Q: What does r2SCAN give for the neutral fluorine self-interstitial (Fᵢ) in Rb₂NiF₅ (rubidium nickel fluoride) [P4/mmm] (simulation box of 32 atoms)?
A: The M_tot per cell is 3 μB and the largest atomic spin magnetic moment is 0.782 μB.

Task: estimate the WC result for the neutral lanthanum self-interstitial (Laᵢ) in La₃TlC (lanthanum thallium carbide) [Pm3̄m] (simulation box of 35 atoms).
Answer: electronic DOS in a window of about ±0.4 eV centered on the Fermi energy 0.705 states/eV per atom

Task: estimate the BLYP result for a molybdenum substitutional on copper (Mo_{Cu}) (site 1 of 2) in permingeatite (Cu₃SbSe₄) (16.7% Mo doping).
Answer: electronic DOS in a window of about ±0.4 eV centered on the Fermi energy 0.314 states/eV per atom, spin polarization near EF 12.88 %, M_tot per cell 0.748 μB and largest atomic spin magnetic moment 0.638 μB

Q: What does HSE06 give for a neutral vacancy on the phosphorus sublattice (V_{P}) (site 5 of 5) in Ga₅AlNP₅ [Pm] (vs. pure elements, 24 atoms/cell) (remark: doubtful: it includes the strain energy of another functional's geometry)?
A: The formation enthalpy is 3.48 eV.